- monoclinic ScInGaN3 (space group C2), point defect V_N (q = 0) (site 3 of 3), 36-atom supercell, elemental reference states: HSE (remark: doubtful: it includes the strain energy of another functional's geometry) defect formation energy 2.93 eV
- monoclinic Sn3Si2GeN8 (space group Cm): HSE bulk modulus B0 237 GPa
- rhombohedral Ti6CSb (space group R-3), point defect Pb_Sb, 1/4 substitution: SG4 (remark: doubtful: it includes the strain energy of another functional's geometry) ΔE_sub 1.29 eV
- monoclinic Nb4Pd3PtGe4 (space group Pm): GGA-PBEsol E_form -0.58 eV per atom